Simulation summary

| Crystal | Space group | Case | Method | Remark | Result |
|---|---|---|---|---|---|
| PtTeSe | P3m1, trigonal | - | r²SCAN+SOC | - | DOS within ~0.2 eV of EF 0.271 states/eV per atom; average band velocity magnitude at EF 4.349 10⁵ m/s |
| YZnSi | I41md | - | HISS | - | DOS within ~0.2 eV of EF 0.317 states/eV per atom; G_VRH 72.09 GPa; E_VRH 172.1 GPa; elastic stiffness c11 184.4 GPa; elastic stiffness c12 39.67 GPa; elastic stiffness c13 44.55 GPa |
| Sr2Ag3In | Cm, monoclinic | using the Ba2Ag3In cell parameters | SG4 | - | DOS within ~0.2 eV of EF 0.585 states/eV per atom |
| Ti2VSi3 | Amm2, orthorhombic | - | r²SCAN+D3(BJ)-ATM | - | DOS within ~0.2 eV of EF 0.545 states/eV per atom |
| ZrPd2Sn | Fm-3m | - | r2SCAN | - | DOS within ~0.2 eV of EF 0.410 states/eV per atom; average band velocity magnitude at EF 5.186 10⁵ m/s |
| TiHf2CN2 | I4mm, tetragonal | using the TiNb2CN2 cell parameters | TM | - | DOS within ~0.2 eV of EF 0.286 states/eV per atom |
| Hf2BSe | R3m | on the lattice of Hf2CSe | PBEsol | - | DOS within ~0.2 eV of EF 0.427 states/eV per atom; average band velocity magnitude at EF 4.376 10⁵ m/s; direction-averaged Drude plasma frequency 3.889 eV; ab-plane unscreened plasma frequency 4.282 eV; c-axis unscreened plasma energy 2.951 eV; orientation-averaged ρλ product 15.15 10⁻¹⁶ Ω m² |
| Si4C3Ge | P-43m, cubic | +1.5% (001) biaxial strain | PBEsol+D3(BJ) | doubtful: the k-mesh, or the interpolation on it, may be too coarse | DOS within ~0.2 eV of EF 0.142 states/eV per atom |
| Mn2CuGe | P4/mmm, tetragonal | - | rSCAN | - | DOS within ~0.2 eV of EF 0.631 states/eV per atom; average band velocity magnitude at EF 3.672 10⁵ m/s; DOS spin polarization near EF -41.07 %; largest local magnetic moment (spin contribution) 3.139 Bohr magnetons |
| ZrCu6Al | P4/mmm, tetragonal | using the ZrNi6Al cell parameters | r2SCAN | - | DOS within ~0.2 eV of EF 0.473 states/eV per atom |
| La3CoSn | Pm-3m, cubic | -0.8% (111) biaxial strain | r2SCAN | - | DOS within ~0.2 eV of EF 0.667 states/eV per atom; E_strain 1.361 meV per atom; average in-plane stress (σxx + σyy)/2 (tensile > 0) -0.922 GPa |
| Ti2O | Pnnm, orthorhombic | - | r2SCAN | - | DOS within ~0.2 eV of EF 0.341 states/eV per atom; direction-averaged Drude plasma frequency 2.821 eV; orientation-averaged ρλ product 22.61 10⁻¹⁶ Ω m² |
| GeSe2 | P4_2/mnm, tetragonal | - | r2SCAN | - | DOS within ~0.2 eV of EF 0.336 states/eV per atom |
| VNi5 | C2/m, monoclinic | uniaxially strained by +1.5% along [001] | PBEsol | - | DOS within ~0.2 eV of EF 1.036 states/eV per atom; E_strain 1.891 meV per atom; axial stress under uniaxial loading (tensile positive) 3.687 GPa |
| RuPt2Cd | P4/mmm | - | r2SCAN | - | DOS within ~0.2 eV of EF 0.852 states/eV per atom; average band velocity magnitude at EF 3.590 10⁵ m/s; direction-averaged Drude plasma frequency 5.242 eV; ab-plane unscreened plasma frequency 5.959 eV; c-axis unscreened plasma energy 3.379 eV; orientation-averaged ρλ product 9.469 10⁻¹⁶ Ω m² |
| V3N2 | R-3c, rhombohedral | - | rSCAN | - | DOS within ~0.2 eV of EF 0.698 states/eV per atom |
| Hf2SiPTe2 | P-4m2, tetragonal | - | rev-vdW-DF2 | - | DOS within ~0.2 eV of EF 0.220 states/eV per atom; G_VRH 37.41 GPa; E_VRH 90.98 GPa; elastic stiffness c11 168.8 GPa; elastic stiffness c12 31.94 GPa; elastic stiffness c13 26.25 GPa |
| La3AuCu2 | P4/mmm, tetragonal | using the La3AuZn2 cell parameters | PBEsol | doubtful | DOS within ~0.2 eV of EF 0.960 states/eV per atom |
| Zn2Al3 | R-3m, rhombohedral | - | LDA | - | DOS within ~0.2 eV of EF 0.338 states/eV per atom |
| Mo3Nb | Cmcm, orthorhombic | - | WC | - | DOS within ~0.2 eV of EF 0.478 states/eV per atom |
| LaNi2In2B | P4/mmm, tetragonal | - | vdW-DF-cx | - | DOS within ~0.2 eV of EF 0.654 states/eV per atom |
| FePtCoNi5 | P4/mmm, tetragonal | - | PBEsol | - | DOS within ~0.2 eV of EF 1.143 states/eV per atom; DOS spin polarization near EF -65.59 %; G_VRH 107.4 GPa; E_VRH 278.9 GPa; elastic stiffness c11 321.3 GPa; elastic stiffness c12 184.8 GPa |
| VPd | Pmma, orthorhombic | +1.5% uniaxial deformation along [100], cell otherwise fixed | HSE12 | - | DOS within ~0.2 eV of EF 0.875 states/eV per atom; average band velocity magnitude at EF 4.109 10⁵ m/s; E_strain 3.178 meV per atom; axial stress under uniaxial loading (tensile positive) 4.884 GPa |
| MoGeO2 | C2/m | -3% biaxial strain in the (010) plane | PBEsol | - | DOS within ~0.2 eV of EF 0.344 states/eV per atom; average band velocity magnitude at EF 6.133 10⁵ m/s; E_strain 22.52 meV per atom; average in-plane stress (σxx + σyy)/2 (tensile > 0) -11.70 GPa |
| BaRuTe | P-6m2 | - | LDA | - | DOS within ~0.2 eV of EF 1.159 states/eV per atom |
| InCu2Sn4 | R-3m | +2% biaxial strain in the (11-20) plane | mBEEF | - | DOS within ~0.2 eV of EF 0.395 states/eV per atom |
| A15 Ti3Pt | - | [001], [110] shear strain component = +4.5% | PBEsol | - | DOS within ~0.2 eV of EF 1.193 states/eV per atom; E_strain 5.357 meV per atom; shear stress 2.621 GPa |
| Y2Pt3Zn | R-3m, rhombohedral | - | N12 | - | DOS within ~0.2 eV of EF 0.486 states/eV per atom |
| ZrRuCoSi2 | I-4m2 | - | PBEsol | - | DOS within ~0.2 eV of EF 0.495 states/eV per atom; G_VRH 100.7 GPa; E_VRH 258.8 GPa; elastic stiffness c11 313.3 GPa; elastic stiffness c12 150.0 GPa; elastic stiffness c13 135.8 GPa |
| ZrTa | P4/nmm, tetragonal | using the ZrMo cell parameters | HSE06 | - | DOS within ~0.2 eV of EF 0.921 states/eV per atom; average band velocity magnitude at EF 4.745 10⁵ m/s |
| Sc3Se2S2 | C2/m, monoclinic | +2% (001) biaxial strain | HSE06 | - | DOS within ~0.2 eV of EF 0.240 states/eV per atom; E_strain 7.853 meV per atom; average in-plane stress (σxx + σyy)/2 (tensile > 0) 2.861 GPa |
| Sc2N | I4_1/amd, tetragonal | - | PBEsol | - | DOS within ~0.2 eV of EF 0.982 states/eV per atom; G_VRH 79.39 GPa; E_VRH 194.9 GPa; direction-averaged Drude plasma frequency 2.784 eV; ab-plane unscreened plasma frequency 2.480 eV; c-axis unscreened plasma energy 3.310 eV |